We ran r²SCAN+D3(BJ) on ZrSn3Se8 in P2/m, no. 10 and found that its mean bond length between the Zr site and its 6 nearest neighbours is 2.705 Å.
We ran r²SCAN+D3(BJ) on Zr3S4Se2 in C2/m and found that its mean bond length between the Zr site and its 6 nearest neighbours is 2.605 Å.
We ran r²SCAN+D3(BJ) on Zr2PtS4Se2 in C2/m, no. 12 and found that its mean bond length between the Zr site and its 6 nearest neighbours is 2.580 Å.
We ran r²SCAN on Zr4Te3Se in C2, no. 5 and found that its mean bond length between the Zr site and its 6 nearest neighbours is 2.885 Å.
We ran r²SCAN+D3(BJ) on Zr3S5Se in Cm, no. 8 and found that its mean bond length between the Zr site and its 6 nearest neighbours is 2.584 Å.
We ran HSE on HfZr2GeO8 in P2/m, no. 10 and found that its mean bond length between the Zr site and its 6 nearest neighbours is 2.088 Å.